Calculated properties

According to r²SCAN, LaCrFeP2 (I-4m2) has a R at λ = 450 nm of 42 %, a R at λ = 550 nm of 50 %, a R at λ = 633 nm of 52 % and a R at λ = 650 nm of 52 %.

At the r²SCAN level, Nb4SnGeC2 (P-6m2) shows a minimum Nb–C interatomic distance of 2.20 angstrom, a minimum Nb–Ge interatomic distance of 2.72 angstrom and a minimum Nb–Sn interatomic distance of 2.98 angstrom.